Compound & Symmetry & System & Method & Remark & Result \\
\hline
Ta2VW3 & P4/mmm & (110) surface, 6.7 Å film & DFT (r2SCAN) & - & nearest-neighbor distance averaged over all atoms 2.689 Å; film thickness measured between the outermost atomic centers 4.513 Å; shortest nearest-neighbor distance 2.595 Å \\
cubic Rb₂NaNiF₆(110) & Fm3̄m & 5.9-Å-thick slab & DFT-PBEsol & - & net spin moment 0.1 μB/atom \\
Zr5Al2Sb & Fmmm & Bi substituting for Sb, 1 in 4 & LAK & - & N(E) within ~0.4 eV of EF 1.004 states/eV per atom \\
cubic TiNb₂Mo(110) & Fm3̄m & 6.8-Å-thick slab & r2SCAN+SOC & doubtful: it includes the strain energy of another functional's geometry & surface energy per unit area 2.3 J/m^2 \\